compound & symmetry & system & theory & remark & computed electronic band gap [eV] & lab value \\
\hline
LaCoGe & P4/nmm & (001)-plane biaxial strain: -0.75% & PBEsol & - & 0.00 & - \\
RbTiBr₃ & P6₃/mmc & - & r2SCAN+SOC & - & 0.00 & - \\
double perovskite Sr₂FeNbO₆ & I4/m & - & HSE06 & not the ground state; doubtful: the step to a band edge, which was taken from another method's bands, may not hold here & 1.70 & Sr2FeNbO6 (cubic double perovskite, Fm-3m): band gap = 2.06 eV \\
InAl₄As₄Sb & I4̄m2 & - & DSH & - & 1.73 & - \\
CrSO₄ & C2/c & - & r2SCAN & - & 2.38 & - \\
Nb₃MoCu₂Al₆ & P3m1 & [112̄0]–[0001] shear strain: +4.5% & r2SCAN-L & - & 0.00 & - \\
antifluorite Mg₂C & - & +2% uniaxial strain parallel to [111] & M06-HF & - & 5.23 & - \\
SrAuAs & P6̄m2 & (0001) in-plane biaxial strain of +2.4%, no out-of-plane cell relaxation & HSE03+SOC & - & 0.00 & - \\
LaCoZn & P6̄2m & keeping the LaIrZn lattice & MS2 & - & 0.00 & - \\
Ti₂CuAl₂ & I4mm & (001)-plane biaxial strain: +1% & WC & - & 0.00 & - \\
WOF₄ & C2/c & - & rev-vdW-DF2 & - & 4.40 & - \\
orthorhombic tridymite (SiO₂) & C222₁ & [001]–[100] shear strain: +3.6% & PBEsol+D3 & - & 5.75 & unstrained SiO2 (phase not stated): band gap = 9.0 eV (indirect) \\
HfPtS₄ & P3̄m1 & keeping the TiPtS₄ lattice & SCAN & - & 0.68 & - \\
Ni₆CoSi₇ & P4/mmm & (100)-plane biaxial strain: -1.5% & PBEsol & - & 0.00 & - \\
Ca2LaNbO6 & C2/m & on the lattice of Sr2LaNbO6 & r2SCAN & - & 3.41 & - \\
Mn₄Pd₅ & I4/mmm & keeping the Mn₄Co₅ lattice & HSE06 & - & 0.00 & - \\
In₆AlP₇ & R3m & - & GW (G0W0 from r2SCAN) & - & 1.59 & - \\
CSe₂ & P3̄m1 & - & LAK & - & 0.00 & - \\
Ta₃Cu₅ & P4/mmm & - & optB88-vdW & - & 0.00 & - \\
Pb₃Be₃S₂Se₄ & Cm & +1.5% uniaxial strain parallel to [010] & PBEsol & - & 0.91 & - \\
Pt₃ZrTeSe₇ & P3m1 & at 0.5 GPa & mBEEF & - & 0.00 & - \\
vacancy-ordered double perovskite K₂SnCl₆ & Fm3̄m & (001)-plane biaxial strain: +2% & r2SCAN & - & 2.97 & - \\
Ga₂AlN₂P & P3m1 & at 20 GPa & PBEsol & - & 0.00 & - \\
Ge₂Si₃C₇ & Amm2 & at 3 GPa & LDA & - & 0.00 & - \\